amorphous InGaZnO4 (cooled at 3 K/ps), Zn atom (bonded to 4 O; 3.69 Å from the defect) at an O vacancy holding two H (charge +2; as one H on metal and a hydroxyl; the missing O was bonded to 2 In, 1 Ga and 1 Zn; nearest metals Ga at 1.9 Å, Zn at 2.1 Å, In at 2.3 Å, In at 2.5 Å and Zn at 3.3 Å)
functional: HSE06 on r2SCAN geometries
remark: such values missed their lab check; a learned potential made the glass
⁶⁷Zn C_Q: -20.6 MHz